HSE06 hybrid DFT predicts that Mg replacing Ga next to an As vacancy in zinc-blende GaAs in F4̄3m, #216 (charge +1, spin 1/2, about C3v symmetry, nucleus: As with 4 Ga at 2.44 to 2.47 Å, 6.01 Å from the atom with the most spin, mean of 3 alike) (remark: this charge is never the stable one; not fully relaxed; rough, as it's sensitive to the k-mesh) has a quadrupole coupling eQVzz/h of ⁷⁵As of 14.4 MHz and a field-gradient asymmetry η of 0.06.